Calculated properties

We ran harmonic transition-state theory on r²SCAN+rVV10//rev-vdW-DF2 on BH3* dissociation to BH2* + H* on O/Mo(110) with 10.7 O atoms/nm² (lateral cell area: 1.12 nm²) (remark: the same calculation in rev-vdW-DF2 missed its lab check on clean surfaces' barriers; the layer rearranges into a higher form than its reference, and a lower one may exist; the layer rearranges into a lower form than its reference; the layer has a lower arrangement that the search missed) and found that its log10 of the site-normalized backward rate constant in s⁻¹ at unit coverages, 300 °C is 9.8.

When the elementary step Rh(1,3-cyclohexadiene)* + O* → Rh(cyclo[CH2CHCHCHCHCH])* + OH* over Rh(211) (chd: 1,3-cyclohexadiene) is calculated with harmonic transition-state theory on rev-vdW-DF2 (remark: this method missed its lab check on barriers; an adsorbate's ring lies on the surface, and has nearly left its metal), the log10 of the site-normalized backward rate constant in s⁻¹ at unit coverages, 300 °C is -1.7.